Calculated properties

HSE06 on r²SCAN+rVV10 geometries gives Pca2₁ HfO2 with 12.5% Ce on the cation sites ((001) film at -2% biaxial strain, one quasi-random Hf28Ce4O64 cell, uniform polarization reversal with oxygen crossing the cation planes, through Pbcm) (remark: not checked against measurements) a ΔEsw (switching barrier) of 167.6 meV per formula unit.
LDA predicts that Ga-Gd co-doped wurtzite AlN with 16.7% Ga and 16.7% Gd on the cation sites (stress-free, one quasi-random Al32Ga8Gd8N48 cell, uniform polarization reversal through the layered hexagonal structure) (remark: not checked against measurements) has a ΔEsw (switching barrier) of 249.8 meV per formula unit and a ΔE(reversed − initial), same dopant site occupancy of 1.9 meV per formula unit.
r²SCAN+rVV10 predicts that polar o-ZrO2 co-doped with cation-site Sc (6.25%) and anion-site Cl (3.12%) (stress-free, one quasi-random Zr30Sc2O62Cl2 cell, uniform polarization reversal with oxygen crossing the cation planes, through Pbcm) (remark: not checked against measurements) has a ΔEsw (switching barrier) of 107.9 meV per formula unit, a ΔE(reversed − initial), same dopant site occupancy of 1.9 meV per formula unit and a half the switched polarization along c of 62.4 μC/cm².
LDA predicts that Ca-Ti co-doped wurtzite AlN with 16.7% Ca and 16.7% Ti on the cation sites ((0001) film at +3% biaxial strain, one quasi-random Al32Ca8Ti8N48 cell, uniform polarization reversal through the layered hexagonal structure) (remark: not checked against measurements) has a ΔEsw (switching barrier) of 114.0 meV per formula unit, a ΔE(reversed − initial), same dopant site occupancy of -7.9 meV per formula unit and a half the switched polarization along c of 100.4 μC/cm².
r²SCAN+rVV10 gives ZrO2:(Sr,Nb) in the polar Pca2₁ phase, on 6.25% and 12.5% of cation sites respectively (stress-free, one quasi-random Zr26Nb4Sr2O64 cell, uniform polarization reversal with oxygen crossing the cation planes, through Pbcm) (remark: not checked against measurements) a ΔEsw (switching barrier) of 116.0 meV per formula unit, a ΔE(reversed − initial), same dopant site occupancy of 2.7 meV per formula unit and a half the switched polarization along c of 72.6 μC/cm².
HSE06 on r²SCAN+rVV10 geometries gives ZrO2:Lu (Pca2₁, 6.25% cation-site substitution, 1.56% of O sites vacant for charge balance) ((111) film at +2% biaxial strain, one quasi-random Zr30Lu2O63 cell, uniform polarization reversal with the polar and spacer layers swapping roles) (remark: not checked against measurements) a ΔEsw (switching barrier) of 15.6 meV per formula unit.
r²SCAN+rVV10 predicts that HfO2:Lu (Pca2₁, 6.25% cation-site substitution, 1.56% of O sites vacant for charge balance) ((001) film at -2% biaxial strain, one quasi-random Hf30Lu2O63 cell, uniform polarization reversal with the polar and spacer layers swapping roles) (remark: not checked against measurements) has a ΔEsw (switching barrier) of 71.5 meV per formula unit, a ΔE(reversed − initial), same dopant site occupancy of 19.1 meV per formula unit and a half the switched polarization along c of 55.7 μC/cm².
LDA gives wurtzite-structure Zn0.67Mg0.33O with 4.17% cation-site occupancy by titanium and 4.17% charge-compensating metal-site vacancies (stress-free, one quasi-random Zn28Mg16Ti2O48 cell, lowest unconstrained path found for polarization reversal in 48 formula units) (remark: not checked against measurements) a ΔEsw (switching barrier) of 8.7 meV per formula unit.
PBEsol gives orthorhombic Pca2_1 HfO2 with La and Y on 3.12% and 3.12% of the cation sites and compensating V_O on 1.56% of the O sites (stress-free, one quasi-random Hf30LaYO63 cell, uniform polarization reversal with the polar and spacer layers swapping roles) (remark: not checked against measurements; another path to the same state is lower) a ΔEsw (switching barrier) of 89.9 meV per formula unit.
r²SCAN gives HfO2:Ba (Pca2₁, 6.25% cation-site substitution, 3.12% of O sites vacant for charge balance) ((111) film at 0% biaxial strain, one quasi-random Hf30Ba2O62 cell, lowest unconstrained path found for polarization reversal in 32 formula units) (remark: not checked against measurements) a ΔEsw (switching barrier) of 29.9 meV per formula unit.
r²SCAN gives Hf0.5Zr0.5O2:Sr (Pca2₁, 3.12% cation-site substitution, 1.56% of O sites vacant for charge balance) ((001) film at -1% biaxial strain, one quasi-random Zr16Hf15SrO63 cell, lowest unconstrained path found for polarization reversal in 32 formula units) (remark: not checked against measurements) a ΔEsw (switching barrier) of 31.9 meV per formula unit.
r²SCAN+rVV10 predicts that polar orthorhombic (Pca21) Hf0.5Zr0.5O2 ((101) film at +1% biaxial strain, one quasi-random Hf16Zr16O64 cell, uniform polarization reversal through the tetragonal structure) (remark: not checked against measurements) has a ΔEsw (switching barrier) of 56.0 meV per formula unit, a half the switched polarization along c of 51.3 μC/cm² and a Ps along the film normal of 36.6 μC/cm².
r²SCAN+rVV10 gives ferroelectric Pca21-phase ZrO2 with uncompensated V_O (3.12% of O sites) ((111) film at +2% biaxial strain, Zr32O62 cell, uniform polarization reversal with oxygen crossing the cation planes, through Pbcm) (remark: not checked against measurements) a ΔEsw (switching barrier) of 138.7 meV per formula unit, a ΔE(reversed − initial), same dopant site occupancy of 4.4 meV per formula unit, a half the switched polarization along c of 68.6 μC/cm² and a Ps along the film normal of 39.2 μC/cm².
r²SCAN+rVV10 gives Ca-Ti co-doped wurtzite GaN with 8.33% Ca and 8.33% Ti on the cation sites ((0001) film at -2% biaxial strain, one quasi-random Ga40Ca4Ti4N48 cell, uniform polarization reversal through the layered hexagonal structure) (remark: not checked against measurements) a ΔEsw (switching barrier) of 567.9 meV per formula unit, a ΔE(reversed − initial), same dopant site occupancy of 7.7 meV per formula unit and a half the switched polarization along c of 136.1 μC/cm².
PBEsol predicts that HfO2:Y (Pca2₁, 6.25% cation-site substitution, 1.56% of O sites vacant for charge balance) ((001) film at -3% biaxial strain, one quasi-random Hf30Y2O63 cell, lowest unconstrained path found for polarization reversal in 32 formula units) (remark: not checked against measurements; the path passes a structure below both polar states) has a ΔEsw (switching barrier) of 24.7 meV per formula unit.
LDA predicts that ZnO (wurtzite), Be content 8.33% of cation sites ((0001) film at +3% biaxial strain, one quasi-random Zn44Be4O48 cell, uniform polarization reversal through the layered hexagonal structure) (remark: not checked against measurements) has a ΔEsw (switching barrier) of 142.7 meV per formula unit, a ΔE(reversed − initial), same dopant site occupancy of 0.1 meV per formula unit and a half the switched polarization along c of 77.8 μC/cm².